{"formula": "HgAl2SeTe3", "sg": "P1", "xc": "B1WC", "calculated minimum direct band gap [eV]": 1.970}
{"formula": "Sn5Se7", "sg": "C2/m", "xc": "HISS", "remark": "doubtful", "calculated minimum direct band gap [eV]": 0.459}
{"formula": "LiInTe2", "sg": "P-3m1", "case": "at 4 GPa", "lab value": "LiInTe2 (tetragonal, I-42d) at ambient pressure: band gap 1.5 eV (direct)", "xc": "hybrid DFT (HSE06)", "calculated minimum direct band gap [eV]": 1.617}
{"formula": "HgZn2S3", "sg": "R3m", "xc": "hybrid DFT (HSE06)", "calculated minimum direct band gap [eV]": 1.852}
{"formula": "TiSi2C3", "sg": "P3m1", "case": "lattice parameters set to TaSi2C3 values", "xc": "hybrid DFT (HSE06)", "calculated minimum direct band gap [eV]": 1.988}
{"formula": "Cu2B2S3Se", "sg": "C2", "case": "-2% isotropic strain within the (001) plane", "xc": "DFT (r2SCAN)", "calculated minimum direct band gap [eV]": 1.735}
{"formula": "Pb3CdSe4", "sg": "C2/m", "case": "-2.25% biaxial strain parallel to (010), zero out-of-plane strain", "xc": "DFT (LDA)", "calculated minimum direct band gap [eV]": 0.665}
{"formula": "CaMg2P2", "sg": "P-3m1", "xc": "GLLB-SC", "calculated minimum direct band gap [eV]": 3.794}
{"formula": "Zn4SSe3", "sg": "P3m1", "case": "-1.5% biaxial strain in the (0001) plane, other dimensions held", "xc": "GW (G0W0 from HSE06)", "calculated minimum direct band gap [eV]": 3.118}
{"formula": "tungsten dinitride", "sg": "P-6m2", "case": "-1.2% isotropic strain within the (10-10) plane", "xc": "N12-SX", "calculated minimum direct band gap [eV]": 2.280}
{"formula": "Cs3SeO4H", "sg": "P-43m", "xc": "revM06", "calculated minimum direct band gap [eV]": 5.405}
{"formula": "rhombohedral bismuth telluride", "case": "uniaxial strain ∥ [11-20]: +3%", "lab value": "unstrained Bi2Te3 (R-3m): smallest direct gap 0.18 eV", "xc": "rVV10", "remark": "doubtful: the gap is so narrow that the bands may be crossed or inverted", "calculated minimum direct band gap [eV]": 0.121}